{"compound": "surface obtained by adding 3.4 HF units per nm² to clean Si(100) with p(2×2) dimer buckling", "system": "recoil ejection of SiF from the surface, kick along the outward normal to the group SiF as a whole, which has 3 Si-Si bonds to the surface and whose Si lies 1.51 Å below the highest atom, 1.18 nm² cell at 0 K, one trajectory after a recoil of 8.667 eV", "method": "r2SCAN molecular dynamics", "vertical displacement of SiF at 100.3 fs [Å]": 3.51, "vertical displacement of SiF at 127.3 fs [Å]": 4.02, "vertical displacement of SiF at 158.8 fs [Å]": 4.52}
{"compound": "α-cristobalite SiO₂(101) at a coverage of 4.9 F/nm²", "system": "recoil ejection of SiF from the surface, kick along the outward normal to the group SiF as a whole, which has 3 Si-O bonds to the surface and whose Si lies 1.45 Å below the highest atom, 1.63 nm² cell at 0 K, one trajectory after a recoil of 24.24 eV", "method": "r2SCAN molecular dynamics", "vertical displacement of SiF at 61 fs [Å]": 3.54, "vertical displacement of SiF at 74.42 fs [Å]": 4.02, "vertical displacement of SiF at 89.19 fs [Å]": 4.52}